Calculated properties

Calculations on MnNa₄N₂S (#123) (at 4.5 gigapascals) with DFT (r2SCAN) yield a length of lattice vector a of 3.669 Å, a cell length c of 8.382 Å, a density of 3.046 g/cm³, an average nearest-neighbor distance of 2.221 Å, a shortest bond length from Na to its first coordination sphere of 2.351 Å and a distance from Na to its farthest first-shell neighbor of 2.422 Å. Calculations on CsCl-type CoSi (Pm-3m) with rSCAN (remark: doubtful: it includes the strain energy of another functional's geometry) yield a relative energy E_rel (reference: P213 structure) of 167.8 meV atom⁻¹. With rev-vdW-DF2, we obtain for SnMoS3Se (P3m1) a length of lattice vector a of 3.518 Å, a cell length c of 11.83 Å, a density of 5.104 g/cm³ and an average nearest-neighbor distance of 2.531 Å. With PBE+D3, we obtain for AlGaIn₂O₆ (#146) an average electron effective mass of 0.23 m0.